At the r2SCAN+rVV10 level, one NH3 molecule in amorphous SiN:H network in which H makes up 20% of the atoms (Si44N62H26 cell) (in the ring of 7 Si and 7 N atoms forming one cell's bottleneck, centred 1.45 Å from the nearest atom of the undisturbed network, closest approach 1.67 Å (H to H)) (remark: not checked against measurements; the glass is a bond-switching model; bonds of the glass change; for the intact gas, which may also react with the glass; a lower path may be missing) shows a permeation barrier (highest point on the lowest-barrier path through the glass, relative to the free gas) of 2.59 eV and a change in the permeation barrier due to zero-point motion of 0.15 eV.
According to r2SCAN+rVV10, one HF molecule in a-SiO2 with a low mass density (remark: not checked against measurements; the glass is a bond-switching model; in some cells one of the path's saddles is unconfirmed, so the barrier may be too low, or a lower path may be missing) has an activation energy for permeation, from the gas phase to the top of the easiest path through the glass (median of 5 cells) of -0.23 eV, a ZPE-corrected permeation barrier (highest point on the lowest-barrier path through the glass, relative to the free gas, median of 5 cells) of -0.19 eV, a median diffusion barrier over 5 cells (highest point on the lowest-barrier path through the glass, relative to the lowest-energy site) of 0.31 eV and a ZPE-corrected diffusion barrier (highest point on the lowest-barrier path through the glass, relative to the most stable site, median of 5 cells) of 0.26 eV.
At the r2SCAN on r2SCAN+rVV10 geometries level, one NH3 molecule in organosilicate glass (SiCOH) with CH3/Si = 2/3 (Si27C18O45H54 model) (at the bottleneck of one simulation cell, centered 1.74 Å from the nearest atom of the unperturbed glass, shortest guest–host contact H···H 2.08 Å) (remark: not checked against measurements; the glass is a bond-switching model; a lower path may be missing; the top is approximate, as no saddle converged) shows a permeation barrier (highest point on the lowest-barrier path through the glass, relative to the free gas) of 0.29 eV and a migration energy Em (deepest site to the peak of the lowest-barrier path across the glass) of 0.58 eV.
According to r2SCAN on r2SCAN+rVV10 geometries, one H2 molecule in hydrogenated amorphous silicon carbide (SiC:H) with 42% H (modelled as Si40C44H60) (at one cell's bottleneck, centred 1.23 Å from the nearest atom of the undisturbed glass, closest contact H to H 1.76 Å) (remark: not checked against measurements; the glass is a bond-switching model) has a permeation barrier (highest point on the lowest-barrier path through the glass, relative to the free gas) of 0.44 eV and a migration energy Em (deepest site to the peak of the lowest-barrier path across the glass) of 0.46 eV.
At the r2SCAN+rVV10 level, one Cl2 molecule in organosilicate glass (SiCOH) with CH2 as a quarter of its bridges (modelled as Si32C16O48H32) (at one cell's bottleneck, in a ring of 8 Si, 1 C and 7 O atoms, centred 1.45 Å from the nearest atom of the undisturbed glass, closest contact Cl to H 2.40 Å) (remark: not checked against measurements; the glass is a bond-switching model; for the intact gas, which may also react with the glass) shows a permeation barrier (highest point on the lowest-barrier path through the glass, relative to the free gas) of 0.74 eV, a migration energy Em (deepest site to the peak of the lowest-barrier path across the glass) of 1.28 eV and a change in the permeation barrier due to zero-point motion of 0.04 eV.
According to r2SCAN+rVV10, one triplet O2 molecule in organosilicate glass (SiCOH) with CH3/Si = 1/3 (Si30C10O55H30 model) (remark: not checked against measurements; the glass is a bond-switching model; the search can miss sites where the gas takes an electron or reacts; in some cells what the saddle joins is unconfirmed, or the top is approximate, as no saddle converged) has an activation energy for permeation, from the gas phase to the top of the easiest path through the glass (median of 5 cells) of 0.25 eV, a ZPE-corrected permeation barrier (highest point on the lowest-barrier path through the glass, relative to the free gas, median of 5 cells) of 0.28 eV, a median diffusion barrier over 5 cells (highest point on the lowest-barrier path through the glass, relative to the lowest-energy site) of 0.50 eV and a ZPE-corrected diffusion barrier (highest point on the lowest-barrier path through the glass, relative to the most stable site, median of 5 cells) of 0.52 eV.
At the r2SCAN on r2SCAN+rVV10 geometries level, one Kr atom in amorphous phase of AlN (bottleneck of one cell, d(center–nearest atom) = 0.85 Å in the unperturbed host, guest–host d_min = 2.60 Å for Kr···N) (remark: not checked against measurements; a learned potential made the glass; bonds of the glass change; the gas only turns or shifts at the saddle; a lower path may be missing) shows a permeation barrier (highest point on the lowest-barrier path through the glass, relative to the free gas) of 9.42 eV and a migration energy Em (deepest site to the peak of the lowest-barrier path across the glass) of 4.30 eV.
According to PBE0-D3(BJ) on r2SCAN+rVV10 geometries, one H2 molecule in amorphous Ta2O5 (at one cell's bottleneck, in a ring of 8 Ta and 8 O atoms, centred 1.5 Å from the nearest atom of the undisturbed glass, closest contact H to O 1.86 Å) (remark: not checked against measurements; a learned potential made the glass; bonds of the glass change; a lower path may be missing; the top is approximate, as no saddle converged) has a permeation barrier (highest point on the lowest-barrier path through the glass, relative to the free gas) of 0.91 eV and a migration energy Em (deepest site to the peak of the lowest-barrier path across the glass) of 1.02 eV.